First-principles data

We ran DFT (PBEsol) on a (010)-oriented surface of Sr2Cu (C2/m) (t_film = 6.4 Å) (remark: doubtful) and found that its density of states within about 0.2 eV of the Fermi level is 0.741 states/eV per atom.
When neutral Ti_Ni (site 4 of 4) in TiNi9Sb2 (P4/mmm) (relative to the pure elements, supercell of 48 atoms) is calculated with DFT (LDA) (remark: doubtful: it includes the strain energy of another functional's geometry), the defect formation energy is 0.02 eV.
When the (11-20) surface of Pb4SnSe4Te (R-3m) (8.7 Å film) is calculated with DFT (PBEsol), the surface energy is 0.34 J/m².
When a (11-20)-oriented surface of LaPdCuGa (R3m) (t_film = 6.5 Å) is calculated with DFT (r2SCAN), the mean distance to the nearest neighbour is 2.608 Å, the distance between the film's outermost nuclei is 4.414 Å and the shortest distance between two atoms is 2.453 Å.
When a neutral O interstitial in YSc2GaN (P4/mmm) (30-atom cell) is calculated with DFT (r2SCAN), the largest shift of a host atom is 0.389 Å.
We ran PET-OMAD-S (machine-learned potential) on SrSnSe2 (Cm) and found that its volume is 28.4 Å³ per atom.
When a neutral P vacancy (next to 5 Co and 1 Ni) in Co3NiP4 (Pm) (32-atom cell) is calculated with DFT (r2SCAN), the density of states within about 0.4 eV of the Fermi level is 0.459 states/eV per atom.
When BeHgZn2Te4 (I-4) is calculated with hybrid DFT (HSE06), the calculated widest gap near the Fermi level is 1.940 eV and the calculated gap between filled and empty levels is 1.940 eV.
We ran rev-vdW-DF2 on the (001) surface of AgAs2 (P21/c) (11.6 Å film) and found that its ionization potential is 4.70 eV.
We ran hybrid DFT (HSE06) on La_Nb in Nb4O5 (P4_2/nmc) (substituted fraction x = 1/16) and found that its substitution energy is 0.46 eV.
We ran DFT (PBEsol) on O_N (site 3 of 4) in Y6ScInN8 (P2/m) (substituted fraction x = 1/16) and found that its calculated widest gap near the Fermi level is 0.440 eV and its calculated gap between filled and empty levels is 0.000 eV.
We ran SevenNet-l3i5 (machine-learned potential) on Br_Se (site 3 of 4) in MgPb2Se3 (P-3m1) (substituted fraction x = 1/18) and found that its substitution energy is -0.40 eV.